Computed values

Rh(CH2CHCCH2) adsorbate on Rh(211) | rev-vdW-DF2 | shortest bond from adsorbate Rh to surface Rh: 2.59 Å | nearest-neighbour C_ads–Rh_surf distance: 1.98 Å | max. C-C bond length (adsorbate): 1.47 Å | length of the longest Rh-C bond within the adsorbed species: 2.21 Å